Simulation summary

SrAlCmO4 (space group I4mm) by r2SCAN -> formation energy from the elements -3.36 eV atom⁻¹
K2AgVCl6 (space group C2/m) by r2SCAN+U+rVV10 -> formation energy from the elements -1.63 eV atom⁻¹
CsVN2 (space group Fd-3m) by r2SCAN -> formation energy from the elements -0.96 eV atom⁻¹
Ti4Mn3Co (space group Pmmm) by r2SCAN -> formation energy from the elements -0.19 eV atom⁻¹
Fr6I5Br (space group C2/m) by r2SCAN+rVV10 -> formation energy from the elements -1.73 eV atom⁻¹
ErOBr (space group P4/nmm) by r2SCAN+rVV10 -> formation energy from the elements -3.32 eV atom⁻¹
BaPuTi2O6 (space group Pmmm) by r2SCAN+U -> formation energy from the elements -3.39 eV atom⁻¹
Mg7Zn2Ga2 (space group C2/m) by r2SCAN -> formation energy from the elements -0.07 eV atom⁻¹
Cu5Au6Ga (space group Immm) by r2SCAN -> formation energy from the elements -0.07 eV atom⁻¹
Zr5In2Ge2 (space group Cmce) by r2SCAN -> formation energy from the elements -0.61 eV atom⁻¹
Mn3Fe5O12 (space group P1) by r2SCAN+U -> formation energy from the elements -1.79 eV atom⁻¹
CaNiPtO4 (space group Imma) by r2SCAN+U -> formation energy from the elements -1.63 eV atom⁻¹
Tutton salt Tl2Cu(SO4)2·6H2O by r2SCAN+U -> formation energy from the elements -1.24 eV atom⁻¹
La2Pd2In (space group Immm) by r2SCAN -> formation energy from the elements -0.85 eV atom⁻¹
SrNi6Si4 (space group P-6m2) by r2SCAN -> formation energy from the elements -0.51 eV atom⁻¹
NiPdRhS4 (space group Imma) by r2SCAN -> formation energy from the elements -0.49 eV atom⁻¹